Formula; Symmetry; Case; Theory; Net spin on all the Ga atoms [electrons]; Net spin on all the Hf atoms [electrons]; Net spin on all the In atoms [electrons]; Net spin on all the O atoms [electrons]; Net spin on all the Zn atoms [electrons]
IGZO; P2/m; complex formed by indium-site hafnium and an indium monovacancy, Ga and Zn arranged in rows, -1 charge state, total spin 1/2, on two In sites, one bonded to 6 O at 2.19 Å on average, the other to 6 O at 2.19 Å on average, near-C1 symmetry; DFT-HSE06; 0.00; 0.00; -0.01; 1.00; 0.01